Hf(OEt)4 adsorbed on amorphous SiO2 with 4.1 OH per nm², coverage 0.34 per nm², intact | ωB97M-V//r²SCAN+rVV10 (remark: the same calculation in r2SCAN+rVV10 missed its lab check; one small patch, and a learned potential made the glass; counts from the monomer, though the vapour can be largely dimers; the surface is metastable, as it has a lower form; at best metastable, as a reacted form is lower in r2SCAN+rVV10) | electronic adsorption energy ΔE_ads, exothermic negative: -1.45 eV
monoclinic HfO2(001) on amorphous SiO2, Hf atom (bonded to 7 O at 1.93 to 2.63 Å and 1 H at 1.96 Å; bonded to the added H; 1.3 Å into the monoclinic HfO2 from the interface) at interstitial H (charge -1; 1.2 Å into the monoclinic HfO2 from the interface) in a stack | PBEsol ΔSCF on HSE06 geometries (remark: atoms' shifts narrowly missed their lab check; one small model of the interface; the frozen core made Hf's shifts 21% too large in test molecules) | Hf 4f BE shift vs. the mean BE inside defect-free m-HfO2: -0.68 eV | initial-state binding-energy shift ΔE_init of Hf 4f w.r.t. the interior average of pristine monoclinic-phase HfO2: -0.72 eV | final-state term of ΔE_B(Hf 4f) relative to the mean E_B inside defect-free monoclinic HfO2: 0.04 eV
V_O with added S near the a-SiO2/a-InGaZnO4 interface, 1.3 Å into the amorphous InGaZnO4 from interface 1 | HSE (remark: one site in one model; a lower structure may be missing; includes a wider rearrangement of the stack; not checked against measurements) | passivation reaction energy (negative if exothermic) exchanging atoms with orthorhombic S8 (Fermi level at mid-gap of amorphous InGaZnO4): -0.04 eV | passivation reaction energy (negative if exothermic) from H2S, releasing H2, Fermi level at mid-gap of amorphous InGaZnO4: 0.38 eV
ZrO2 (polar orthorhombic Pca2₁) doped with Al on 6.25% of the cation sublattice and charge-balanced by vacancies on 1.56% of O sites, clamped to the polar phase's (001) plane at +1% biaxial strain, in its own lowest orientation, one quasi-random Zr30Al2O63 cell | DFT-LDA (remark: not checked against measurements) | relative energy with respect to the ferroelectric Pca2_1 film: -3.9 meV per formula unit